Simulation summary

the gas-phase dissociative ionization e⁻ + SnH3(tBu) → SnH2(tBu) + H⁺ + 2 e⁻ | CCSD(T)//ωB97X-D3(BJ) (remark: not checked against measurements) | thermochemical threshold at 0 K: 16.81 eV
gas-phase dissociative ionization e⁻ + BH2(tBu) → BH(tBu) + H⁺ + 2 e⁻ | r2SCAN-D4//ωB97X-D3(BJ) (remark: not checked against measurements) | thermochemical threshold at 0 K: 17.85 eV
the gas-phase ion-pair formation e⁻ + NbF5(AsH3) → NbF5⁻ + AsH3⁺ + e⁻ | ωB97M-V//ωB97X-D3(BJ) (remark: not checked against measurements) | thermochemical threshold at 0 K: 8.12 eV
dissociative ionization of gaseous RuBr by electron impact to form Ru⁺ + Br + 2 e⁻ | CCSD(T)//ωB97X-D3(BJ) (remark: not checked against measurements; includes a large, rough spin-orbit shift; an atom's spin-orbit lowering may be too small) | thermochemical threshold at 0 K: 10.39 eV
gas-phase dissociative electron attachment e⁻ + SnMeF → SnF⁻ + CH3 | CCSD(T)//ωB97X-D3(BJ) (remark: not checked against measurements) | thermochemical threshold at 0 K: 1.31 eV
gas-phase dissociative ionization e⁻ + ZrCl(OMe)3 → Zr(OMe)3 + Cl⁺ + 2 e⁻ | PBE0-D3(BJ)//ωB97X-D3(BJ) (remark: not checked against measurements) | thermochemical threshold at 0 K: 18.10 eV
gas-phase dissociative ionization e⁻ + AlH2(NMe2) → AlH2⁺ + NMe2 + 2 e⁻ | r2SCAN-D4//ωB97X-D3(BJ) (remark: not checked against measurements) | thermochemical threshold at 0 K: 11.05 eV
the gas-phase ion-pair formation e⁻ + AsMe2(SMe) → AsMe(SMe)⁺ + CH3⁻ + e⁻ | B2GP-PLYP-D3(BJ)//ωB97X-D3(BJ) (remark: not checked against measurements) | thermochemical threshold at 0 K: 9.63 eV
the gas-phase dissociative ionization e⁻ + SiOF → SiF⁺ + O + 2 e⁻ | r2SCAN-D4//ωB97X-D3(BJ) (remark: not checked against measurements) | thermochemical threshold at 0 K: 13.46 eV
gas-phase dissociative ionization e⁻ + nOctSH → CH3CH2CH2CH2CH2CH2CH2CH2S + H⁺ + 2 e⁻, parent molecule: 1-octanethiol | B2GP-PLYP-D3(BJ)//ωB97X-D3(BJ) (remark: not checked against measurements) | thermochemical threshold at 0 K: 17.13 eV
gas-phase ion-pair formation e⁻ + Ru(allyl)Cl(CO)3 → RuCl(CO)3⁻ + allyl⁺ + e⁻ | PBE0-D3(BJ)//ωB97X-D3(BJ) (remark: not checked against measurements) | thermochemical threshold at 0 K: 7.89 eV
gas-phase dissociative ionization e⁻ + AlH(nPr) → AlH⁺ + nPr + 2 e⁻ | ωB97M-V//ωB97X-D3(BJ) (remark: not checked against measurements) | thermochemical threshold at 0 K: 9.82 eV
Br-atom loss on electron ionization of gaseous PO2Br (products: PO2⁺ + Br + 2 e⁻) | B2GP-PLYP-D3(BJ)//ωB97X-D3(BJ) (remark: not checked against measurements) | thermochemical threshold at 0 K: 13.48 eV
breakup of a free Si(SiCl3) molecule into atomic silicon and SiCl3⁻ on electron capture | B2GP-PLYP-D3(BJ)//ωB97X-D3(BJ) (remark: not checked against measurements) | thermochemical threshold at 0 K: -0.16 eV
gas-phase dissociative ionization e⁻ + SbCl2(SMe) → SbCl(SMe)⁺ + Cl + 2 e⁻ | CCSD(T)//ωB97X-D3(BJ) (remark: not checked against measurements) | thermochemical threshold at 0 K: 10.81 eV
gas-phase dissociative ionization e⁻ + GaBr3(py) → GaBr2(py) + Br⁺ + 2 e⁻, py: pyridine | PBE0-D3(BJ)//ωB97X-D3(BJ) (remark: not checked against measurements) | thermochemical threshold at 0 K: 15.55 eV